Computed values

Crystal  Symmetry  Functional  Remark  Bulk modulus B_0 [GPa]  experiment
MnGaNO  Pca2_1, No. 29  MACE-MPA-0 (machine-learned potential)  not the ground state  136  -
In5P2As2Sb  C2  GFN1-xTB (tight binding)  -  56  -
Ti5MoRh4  P4/mmm, No. 123  GGA-PBEsol  -  204  -
fcc Ar  -  rVV10  -  5  bulk modulus = 2.7 GPa (fcc, low temperature)
NpSbS  P4/nmm  PET-OMat-S (machine-learned potential)  -  64  -
RaO  F-43m, No. 216  r²SCAN  -  48  -
Mo7Ru  Im-3m, No. 229  GGA-PBEsol  -  284  -
Y3Ni2Zn3  P-62m, No. 189  MACE-MPA-0 (machine-learned potential)  -  69  -